Simulation summary

* BaSbO3 [C2/m, #12]: rSCAN (remark: doubtful) harmonic mean of the directional hole effective masses 0.610 m_e